Zr2AgAl (P4/mmm) by HSE06 -> ΔE_f -0.27 eV/atom
BaRh3B2 (P6/mmm) by PBEsol -> ΔE_f -0.47 eV/atom
Cs2Au2Se3S (Amm2) by PBEsol -> ΔE_f -0.61 eV/atom
VW2MoSi8 (Cmmm) by r2SCAN+SOC -> ΔE_f -0.36 eV/atom
In2Ga2TeSe2S (Cm) by rVV10 -> ΔE_f -0.47 eV/atom
RbRhTe2 (P-3m1) by PBEsol -> ΔE_f -0.61 eV/atom
ordered Cd0.125Mg0.875O (P3m1) by r2SCAN -> ΔE_f -2.64 eV/atom
Mg2ZnS2Te (Cmc21) by MS-B86bl -> ΔE_f -1.04 eV/atom